{"compound": "(0001) surface of β-Si3N4 with NH2 and NH coverages of 6.0 and 6.0 nm⁻²", "system": "N atom (in C4H14HfN3; bonded to 2 H and Hf; accepting an H bond from N) of the adsorbed product of the step N-Hf(NMe2)3* + NH3 → N-Hf(NH2)(NMe2)2* + HNMe2 (earlier: Hf(NMe2)4 binds at N-H and loses NMe2 as HNMe2), adsorbed at an areal density of 0.67/nm²", "method": "PBEsol ΔSCF on r2SCAN+rVV10 geometries", "remark": "not checked against measurements; the product may have lower forms", "ΔEB(N 1s) relative to N bound to 3 H in NH3(g) [eV]": -4.28}
{"compound": "bare, unpassivated (100) MgO", "system": "N atom (bonded to 2 C and Hf, and to Mg of the surface; N-C 1.46 Å, N-Hf 2.15 Å, N-surface Mg 2.29 Å; one of 2 alike) of intact adsorbed Hf(NMe2)4, adsorbed at an areal density of 0.71/nm²", "method": "HSE06 ΔSCF on r2SCAN+rVV10 geometries", "remark": "not checked against measurements", "shift of the nitrogen 1s binding energy from that of nitrogen bonded to 2 C and one Hf in tetrakis(dimethylamino)hafnium vapour [eV]": -0.60}
{"compound": "a-HfO2 functionalized with OH at 6.7 groups/nm²", "system": "N atom (bonded to 2 C and Si) of intact adsorbed SiH3(NiPr2), adsorbed at an areal density of 0.84/nm²", "method": "r2SCAN ΔSCF on r2SCAN+rVV10 geometries", "remark": "not checked against measurements; one small patch, and a learned potential made the glass", "N 1s binding energy shift relative to N bonded to 2 C and Si in gas-phase SiH3(NiPr2) [eV]": -0.66, "initial-state part of the N 1s shift (relative to N bonded to 2 C and Si in gaseous SiH3(NiPr2)) [eV]": 0.41, "final-state (screening) part of the N 1s shift (relative to N bonded to 2 C and Si in gaseous SiH3(NiPr2)) [eV]": -1.07}
{"compound": "hexagonal BN", "system": "hydrogen–hydrogen defect pair (H_i–H_i), at the measured lattice, charge 0, atom: N with 3 B at 1.45 Å, 2.4 Å from the defect", "method": "PBEsol ΔSCF on r2SCAN geometries", "remark": "such values missed their lab check", "N 1s core-electron binding energy shift (ΔCEBE) relative to the pristine lattice [eV]": -0.04}
{"compound": "wurtzite AlN", "space_group": "P63mc, #186", "system": "substitutional carbon on the aluminum site (C_Al), charge +1, atom: N with 1 C at 1.59 Å and 3 Al at 2.00 Å, 1.6 Å from the defect", "method": "HSE06 ΔSCF on r2SCAN geometries", "remark": "such values missed their lab check", "N 1s core-electron binding energy shift (ΔCEBE) relative to the pristine lattice [eV]": 1.60}
{"compound": "bare a-InGaZnO4 surface", "system": "N atom (bonded to 2 C and Si) of intact adsorbed SiH(NMe2)3, adsorbed at an areal density of 0.86/nm²", "method": "HSE06 ΔSCF on r2SCAN+rVV10 geometries", "remark": "not checked against measurements; one small patch, and a learned potential made the glass; at best metastable, as a reacted form is lower; a bond of the surface opens", "N 1s binding energy shift with respect to N bound to 2 C and one Si in gaseous tris(dimethylamino)silane [eV]": 0.45}
{"compound": "alpha-quartz SiO2", "space_group": "P3221", "system": "N on O's site next to P on Si's site, charge 0, atom: N with 1 P at 1.52 Å and 1 Si at 1.65 Å, part of the defect", "method": "PBEsol ΔSCF on r2SCAN geometries", "remark": "such values missed their lab check", "N 1s core-level shift with respect to N_O in the -1 charge state [eV]": 2.43}
{"compound": "bare Mo(110) surface", "system": "N atom (bonded to H and 2 Si, and to Mo of the surface) of intact adsorbed SiMe3(NHSiMe3), adsorbed at an areal density of 0.89/nm²", "method": "RPBE ΔSCF on r2SCAN+rVV10 geometries", "remark": "not checked against measurements", "core-level N 1s binding-energy shift (relative to N bonded to H and 2 Si in gaseous SiMe3(NHSiMe3), after adding the adsorbate-free surface's work function) [eV]": -0.12}
{"compound": "bare Ir(111)", "system": "N atom (bonded to 3 F, and to Ir of the surface) of intact adsorbed NF3, coverage 0.98 per nm²", "method": "PBEsol ΔSCF on r2SCAN+rVV10 geometries", "remark": "not checked against measurements; at best metastable, as a reacted form is lower", "ΔEB(N 1s) relative to N bound to 3 F in NF3(g), with the adsorbate-free work function φ added to the Fermi-referenced EB [eV]": -3.56}
{"compound": "bare Ru(0001)", "system": "N atom (in C2H6NSi; bonded to 2 C and Si) of reacted SiH3(NMe2) (split into C2H6NSi (on Ru) and 3 × H (on Ru)), coverage 0.99 per nm²", "method": "r2SCAN ΔSCF on r2SCAN+rVV10 geometries", "remark": "not checked against measurements; other products may be lower", "core-level N 1s binding-energy shift (relative to N bonded to 2 C and Si in gaseous SiH3(NMe2), after adding the adsorbate-free surface's work function) [eV]": -0.92, "initial-state part of the N 1s shift (relative to N bonded to 2 C and Si in gaseous SiH3(NMe2), after adding the adsorbate-free surface's work function) [eV]": 1.53, "final-state (screening) part of the N 1s shift (relative to N bonded to 2 C and Si in gaseous SiH3(NMe2), after adding the adsorbate-free surface's work function) [eV]": -2.45}
{"compound": "diamond cubic Si", "space_group": "Fd-3m, #227", "system": "nitrogen–antimony defect pair (N_i–Sb_Si), charge +2, atom: N with 3 Si at 1.70 to 1.79 Å, part of the defect", "method": "r2SCAN ΔSCF", "remark": "such values missed their lab check; one k-point can split like atoms by about 0.3 eV", "N 1s core-level shift with respect to N_Si in the -1 charge state [eV]": 0.94, "N 1s initial-state CLS vs. N_Si (q = -1) [eV]": 0.59, "final-state component of the N 1s CLS (vs. N_Si with q = -1) [eV]": 0.35}
{"compound": "4H-SiC", "system": "nitrogen–carbon defect pair (N_i–C_i), 4H polytype, charge +1, on the Si site with 4 C at 1.89 to 1.90 Å and the C site with 4 Si at 1.88 to 1.90 Å, atom: N with 1 C at 1.43 Å and 3 Si at 1.82 to 1.89 Å, part of the defect", "method": "HSE06 ΔSCF on r2SCAN geometries", "remark": "such values missed their lab check", "N 1s core-level shift with respect to N_C in the +1 charge state [eV]": 0.08}
{"compound": "SiO2 on the polar faces of GaN", "system": "N atom (bonded to 4 Ga at 1.94 to 1.95 Å; 5.0 Å from the defect's centre; 4.0 Å into the GaN from the interface at the Ga face (0001) of GaN) at interstitial H (charge -1; 5.2 Å into the GaN from the interface at the Ga face (0001) of GaN) in a stack", "method": "r2SCAN ΔSCF on HSE06 geometries", "remark": "atoms' shifts narrowly missed their lab check; one small model of the interface", "N 1s core-level shift relative to the same atom in the defect-free structure [eV]": -0.29}
{"compound": "wurtzite GaN", "space_group": "P63mc", "system": "Al on Ga's site next to O on N's site, charge +1, atom: N with 1 Al at 1.87 Å and 3 Ga at 1.96 to 1.97 Å, 1.9 Å from the defect", "method": "HSE06 ΔSCF on r2SCAN geometries", "remark": "such values missed their lab check", "N 1s core-electron binding energy shift (ΔCEBE) relative to the pristine lattice [eV]": 0.34}
{"compound": "bare Rh(111)", "system": "N atom (in NH2; bonded to 2 H, and to 2 Rh of the surface; one of 2 alike) of the adsorbed product of the step N2H4 → NH2* + NH2* (N2H4 dissociates at its N-N bond), coverage 1.01 per nm²", "method": "RPBE ΔSCF on r2SCAN+rVV10 geometries", "remark": "not checked against measurements; the product may have lower forms", "N 1s CLS (reference: N bonded to 2 H and N in N2H4 gas, adsorbate-free surface WF added) [eV]": -2.85}
{"compound": "hydroxylated α-Al2O3(0001), with 15.3 bridging OH per nm²", "system": "N atom (in NH2; bonded to 2 H, and to O of the surface; accepting an H bond from O) of reacted NH (turned into NH2 (with H from the slab, on O)), coverage 0.73 per nm²", "method": "HSE06 ΔSCF on r2SCAN+rVV10 geometries", "remark": "not checked against measurements; other products may be lower", "ΔEB(N 1s) relative to N bound to 3 H in NH3(g) [eV]": -0.94}